Calculated properties

Task: estimate the vdW-DF result for a P(S) center in CdAl2S4 in I41/amd (site fraction 1/16) (remark: doubtful: it includes the strain energy of another functional's geometry).
Answer: substitutional energy 2.65 eV

Q: What does DFT-PBEsol give for ordered Al0.5In0.5P0.25As0.5Sb0.25 in Cmmm?
A: The density of states within about 0.4 eV of the Fermi energy is 0.429 states/eV per atom.

Task: estimate the PW91 result for a neutral C(i) center in C16 Zr2Ni in I4/mcm (calculated in a cell of 24 atoms).
Answer: density of states within about 0.4 eV of the Fermi energy 1.107 states/eV per atom

Task: estimate the DFT-PBE result for a Cu(Hg) center in wurtzite HgS (site fraction 1/18) (remark: doubtful).
Answer: total spin magnetic moment of the cell 0.241 Bohr magnetons and maximum spin magnetic moment on a single atom 0.064 Bohr magnetons

Q: What does DFT-PBE give for the CsCl-type MgRh (110) surface in Pm-3m (thickness t = 8.8 Å)?
A: The surface energy σ is 1.53 J m⁻².

Q: What does LAK give for a neutral Sn-on-Si antisite (next to 2 C) in SnSi3CGe3 in Pmm2 (32-atom cell)?
A: The density of states within about 0.4 eV of the Fermi energy is 0.122 states/eV per atom.

Q: What does DFT-PBEsol give for a neutral Nb-on-Ta antisite (next to 4 Nb and 4 Ta) in Ta3Nb in Fm-3m (32-atom cell)?
A: The density of states within about 0.4 eV of the Fermi energy is 1.288 states/eV per atom.

Task: estimate the DFT-PBE result for ordered Cd0.25Zn0.75Se0.5Te0.5 in Cmm2.
Answer: conduction-band effective mass 0.07 m₀

Q: What does DFT-PBE give for the PtNiSi2 (110) surface in P4mm (thickness t = 4.6 Å)?
A: The density of states within about 0.2 eV of the Fermi energy is 0.239 states/eV per atom.

Q: What does DFT-HSE06 give for a free-standing 2D crystal of BN?
A: The ionisation energy is 6.54 eV.

Q: What does PET-MAD-S 1.6 (machine-learned potential) give for the orthorhombic Ag3Sn (100) surface (thickness t = 9.5 Å)?
A: The surface energy σ is 0.72 J m⁻².

Task: estimate the PET-MAD-S 1.6+D3(BJ) (machine-learned potential) result for As4P3Br3 in Cm.
Answer: cell volume per atom 26.0 A^3/atom

Task: estimate the revPBE result for ordered ZnGe0.5Si0.5N2 in Pc (remark: doubtful: it includes the strain energy of another functional's geometry).
Answer: ΔE_f -0.46 eV atom⁻¹

Q: What does rev-vdW-DF2 give for a neutral H interstitial in Tl4CdOCl4 in I4/mmm (30-atom cell)?
A: The maximum host-atom displacement is 0.604 Å.

Task: estimate the MS2 result for a neutral Cu(i) center in phenacite-type Ge3N4 (28-site supercell, μ_N at the N-rich limit) (remark: doubtful: it includes the strain energy of another functional's geometry).
Answer: formation enthalpy 3.29 eV

Experimentally, PdSi (Pnma) has a formation enthalpy of -54 kJ/mol, or -0.28 eV/atom.
Task: estimate the DFT-r2SCAN result for MnP-type PdSi (remark: doubtful: it includes the strain energy of another functional's geometry).
Answer: ΔE_f -0.51 eV atom⁻¹

Q: What does DFT-r2SCAN give for an O(N) center (site 1 of 2) in HfZr2N3 in Immm (6.67% O doping)?
A: The density of states within about 0.4 eV of the Fermi energy is 0.321 states/eV per atom.

Task: estimate the PBE+D3(BJ) result for NbW2S6 in Cm.
Answer: mean W–neighbor distance (6 nearest neighbors) 2.409 Å

Q: What does DFT-PBEsol give for a (100)-oriented film of NiSi (roughly 8 Å in thickness, outermost Si sites occupied by Ge)?
A: The mean nearest-neighbour (NN) spacing is 2.298 Å, the distance between the outermost atomic planes is 7.060 Å and the separation between a replacement atom and the closest atom in the rest of the thin film is 2.387 Å.

Task: estimate the DFT-PBE result for a neutral Va(Sr) center in SrHfMoO6 in F-43m (calculated in a cell of 36 atoms).
Answer: calculated max. energy gap near E_F 1.506 eV and calculated gap between the highest occupied and lowest unoccupied levels 0.000 eV

Q: What does MACE-MPA-0 (machine-learned potential) give for a neutral O(i) center in Ge6S3Se2Te in P3m1 (36-atom host supercell, chemical potentials taken from the elemental phases)?
A: The formation enthalpy is -1.90 eV.

Q: What does DFT-PBE give for the Co2C (001) surface in Pnnm (thickness t = 4.2 Å)?
A: The density of states within about 0.2 eV of the Fermi energy is 1.744 states/eV per atom.

Task: estimate the DFT (LDA) result for ordered Hf0.5Ti0.5SSe in Cm (remark: doubtful).
Answer: density of states within about 0.2 eV of the Fermi energy 0.125 states/eV per atom

Task: estimate the DFT-PBE result for the TiTaSi4 (110) surface in F222 (thickness t = 6.3 Å).
Answer: mean nearest-neighbour (NN) spacing 2.458 Å, vertical distance between the film's topmost and bottommost nuclei 5.639 Å and shortest nearest-neighbor distance 2.388 Å